At the r2SCAN+D4 level, LiBeN (P21/c) shows an E_f of -1.03 eV per atom.
According to PBE, rock-salt AgF has an E_f of -0.95 eV per atom. In experiments on it, the formation enthalpy is -204.6 kJ/mol (298 K).
At the MACE-MPA-0 (machine-learned potential) level, LuScO3 (#167) shows an E_f of -3.55 eV per atom.
At the r2SCAN level, TiZrO4 (R-3m) (remark: doubtful: it includes the strain energy of another functional's geometry) shows an E_f of -3.38 eV per atom. In the lab, TiZrO4 (Pbcn) shows a formation enthalpy of -2024.1 kJ/mol (298 K).
At the RPBE level, HfCl4 (#15) (remark: doubtful: it includes the strain energy of another functional's geometry) shows an E_f of -1.78 eV per atom. Experiment gives HfCl4 (P2/c) a formation enthalpy of -239 kcal/mol.
At the PET-OMAD-S+D3(BJ) (machine-learned potential) level, AlGaInP3 (#8) shows an E_f of -0.34 eV per atom.
According to PBEsol, ordered Ge0.5Si0.5C (#160) has an E_f of 0.06 eV per atom.
At the PBE level, ordered W0.5Mo0.5O3 (#65) shows an E_f of -1.99 eV per atom.
According to PBEsol, MnCoSb4 (P2/m) has an E_f of -0.12 eV per atom.
At the rSCAN level, Cu5Tl3O4 (#8) (remark: doubtful: it includes the strain energy of another functional's geometry) shows an E_f of -0.52 eV per atom.
According to MACE-MPA-0 (machine-learned potential), theta-TaN (P-6m2) has an E_f of -1.10 eV per atom. Measurements on TaN (phase not stated) find a formation enthalpy of -58.2 kcal/mol (298 K).
According to PBEsol, Pb4Mg2Se4TeS (Amm2) has an E_f of -0.66 eV per atom.
At the LDA level, ordered Hf0.5Ti0.5NbO4 (#35) (remark: doubtful: it includes the strain energy of another functional's geometry) shows an E_f of -3.24 eV per atom.
At the PBE+D3 level, K6CSe (#187) (remark: doubtful: it includes the strain energy of another functional's geometry) shows an E_f of 0.21 eV per atom.
According to r2SCAN, ordered CaZr0.5Hf0.5O3 (#123) (remark: doubtful: it includes the strain energy of another functional's geometry) has an E_f of -3.52 eV per atom.
At the PET-OMAD-S (machine-learned potential) level, ordered InP0.5As0.5 (#31) shows an E_f of -0.20 eV per atom.
According to SevenNet-l3i5 (machine-learned potential), VHfSiGe (#25) (remark: doubtful: it relaxed to a cell whose proportions differ from the given one's by over 8%) has an E_f of -0.37 eV per atom.
According to r2SCAN, TaNb2VO8 (#35) has an E_f of -2.89 eV per atom.
According to SevenNet-l3i5 (machine-learned potential), Al3Ga2InSb6 (#8) has an E_f of -0.15 eV per atom.
At the PBEsol level, ScYN2 (#74) shows an E_f of -1.92 eV per atom.
According to PBEsol, Ti2HfMoSi4 (Pmm2) (remark: doubtful: it includes the strain energy of another functional's geometry) has an E_f of -0.45 eV per atom.
At the PET-OMat-S (machine-learned potential) level, Ga2Cu (P4/mmm) shows an E_f of 0.02 eV per atom.
At the PET-MAD-S 1.6 (machine-learned potential) level, D022 Al3Ta (#139) shows an E_f of -0.38 eV per atom. When it is measured, the formation enthalpy is -26.1 kcal/mol (298 K).
At the SCAN level, Al2Ti4CO (#164) (remark: doubtful: it includes the strain energy of another functional's geometry) shows an E_f of -1.21 eV per atom.